Calculated properties

Q: What does MACE-MPA-0 (machine-learned potential) give for rhombohedral In4AlN4As (R3m, rhombohedral)?
A: The bulk modulus is 96 GPa.

Task: estimate the MACE-MPA-0 (machine-learned potential) result for orthorhombic Cd2GeSe4 (Aem2, orthorhombic).
Answer: bulk modulus 25 GPa

Task: estimate the PET-OMat-S (machine-learned potential) result for K2CaMnV2O8 (P-3m1).
Answer: bulk modulus 64 GPa

Task: estimate the r2SCAN result for orthorhombic Zr3Se (zirconium selenide) (Cmcm, orthorhombic).
Answer: bulk modulus 117 GPa

Q: What does PBEsol give for monoclinic Na2LaScTe4 (sodium lanthanum scandium telluride) (P2/m, monoclinic)?
A: The bulk modulus is 32 GPa.

Task: estimate the PBEsol result for cubic IrSi2 (iridium silicide) (Fm-3m, cubic).
Answer: bulk modulus 196 GPa

Q: What does N12 give for TaRuFeIn (F-43m) (on the lattice of TaRuFeAl)?
A: The bulk modulus is 343 GPa.

Task: estimate the SevenNet-l3i5 (machine-learned potential) result for monoclinic Sn4C5 (tin carbide) (C2/m, monoclinic).
Answer: bulk modulus 120 GPa

Task: estimate the PET-OMAD-S (machine-learned potential) result for tetragonal Ag2InBS4 (I-4, tetragonal).
Answer: bulk modulus 76 GPa

Task: estimate the HSE06 result for orthorhombic Cu2Au3Sb (copper gold antimonide) (Cmmm, orthorhombic).
Answer: bulk modulus 115 GPa

Q: What does SevenNet-l3i5 (machine-learned potential) give for orthorhombic Ba7Al3O2 (barium aluminum oxide) (Cmmm, orthorhombic)?
A: The bulk modulus is 26 GPa.

Task: estimate the GFN1-xTB (tight binding) result for trigonal Sn5SiGe6 (P3m1, trigonal).
Answer: bulk modulus 62 GPa

Task: estimate the PBEsol result for orthorhombic Au4Hg3 intermetallic (Immm, orthorhombic).
Answer: bulk modulus 121 GPa

Q: What does HSE06+D3 give for rhombohedral ScSCl (R3m, rhombohedral)?
A: The bulk modulus is 18 GPa.

Q: What does MACE-MPA-0 (machine-learned potential) give for cubic Mn3FeRu12 intermetallic (Im-3m, cubic)?
A: The bulk modulus is 255 GPa.

Task: estimate the GFN1-xTB (tight binding) result for orthorhombic TiSi3C4 (Amm2, orthorhombic).
Answer: bulk modulus 183 GPa

Q: What does PET-OMat-S (machine-learned potential) give for rhombohedral RuZrVN2 (ruthenium zirconium vanadium nitride) (R3m, rhombohedral)?
A: The bulk modulus is 202 GPa.

Task: estimate the PBEsol result for trigonal BaPdPO6 (P312, trigonal).
Answer: bulk modulus 115 GPa

Task: estimate the r2SCAN result for Sr3PbS4 (P4/mmm) (on the lattice of Sr3CaS4).
Answer: bulk modulus 61 GPa

Task: estimate the PBEsol result for monoclinic Ge4SeTe3 (Cm, monoclinic).
Answer: bulk modulus 45 GPa

Q: What does PBEsol give for HfPt2 (I4/mmm)?
A: The bulk modulus is 218 GPa.

Q: What does r2SCAN give for CoNi3Cu2 (P-3m1)?
A: The bulk modulus is 196 GPa.

Task: estimate the PBEsol result for trigonal Sr3Nb2TiO9 (strontium niobium titanium oxide) (P-3m1, trigonal).
Answer: bulk modulus 186 GPa

Task: estimate the SevenNet-l3i5 (machine-learned potential) result for orthorhombic MnNi3Se2S2 (Cmm2, orthorhombic).
Answer: bulk modulus 32 GPa

Q: What does r2SCAN give for cubic Sc3Al intermetallic (Pm-3m, cubic) (keeping the Sc3Sn lattice)?
A: The bulk modulus is 53 GPa.

Q: What does PET-OMat-S (machine-learned potential) give for monoclinic Na4GaBr5 (sodium gallium bromide) (C2/m, monoclinic)?
A: The bulk modulus is 19 GPa.

Q: What does r2SCAN give for monoclinic Au8Zn2Ga intermetallic (C2/m, monoclinic)?
A: The bulk modulus is 112 GPa.

Q: What does SevenNet-l3i5 (machine-learned potential) give for Pt4NiCu5 (C2/m)?
A: The bulk modulus is 173 GPa.

Task: estimate the PET-MAD-S 1.6 (machine-learned potential) result for orthorhombic Hf2ZrTaW4Si4 (Amm2, orthorhombic).
Answer: bulk modulus 196 GPa

Q: What does SevenNet-0 (machine-learned potential) give for trigonal BaLaO6I (P312, trigonal)?
A: The bulk modulus is 66 GPa.

Task: estimate the PET-OMat-S (machine-learned potential) result for hexagonal Cr2InC (chromium indium carbide) (P63/mmc, hexagonal).
Answer: bulk modulus 112 GPa

Task: estimate the MACE-MPA-0 (machine-learned potential) result for trigonal Ca3Al3Sn2TaO14 (P321, trigonal).
Answer: bulk modulus 92 GPa